Computed values

Within PBE, CoNiAl<sub>2</sub> (P4/mmm) is found to have an average DOS within approximately ±0.4 eV of the Fermi level of 0.466 states/eV per atom, a spin polarization ratio near the Fermi energy of 2.27 % and a maximum site-projected spin moment of 0.638 μ_B.